Simulation summary

| formula | symmetry | system | method | remark | result |
|---|---|---|---|---|---|
| Mo2As3 | C2/m, No. 12 | - | DFT (PBEsol) | - | density of states within about 0.4 eV of the Fermi level 0.437 states/eV per atom |
| Rh3MnSc2 | Cmmm, No. 65 | (100) slab, 6.5 Å thick | DFT (LDA) | doubtful: it includes the strain energy of another functional's geometry | surface energy 2.3 J/m² |
| B3 H8 K1 | P21/m | Zn-for-B substitution (4-fold site), 8.33% Zn | PBEsol+D3(BJ) | - | net spin moment of the cell 1 μB; largest spin moment on one atom 0.142 μB |
| Hf3N | R-3c, No. 167 | Zr_Hf, 1/24 substitution | DFT (r2SCAN) | - | density of states within about 0.4 eV of the Fermi level 0.602 states/eV per atom |
| Y2C3N6 | C2/m, No. 12 | Lu_Y, 1/8 substitution | vdW-DF-cx | - | calculated widest gap near the Fermi level 2.412 eV; calculated gap between filled and empty levels 2.412 eV |
| AlNiRuMg | F-43m, No. 216 | (110) slab, 8.4 Å thick | hybrid DFT (HSE06) | doubtful: it includes the strain energy of another functional's geometry | surface energy 2.0 J/m² |
| Ta2CaNaN4 | P2/m, No. 10 | - | DFT (PBEsol) | - | volume 12 Å³ per atom |
| Sr6GeN2 | C2/m, No. 12 | (110) slab, 9.5 Å thick | DFT (PBEsol) | - | surface energy 0.4 J/m² |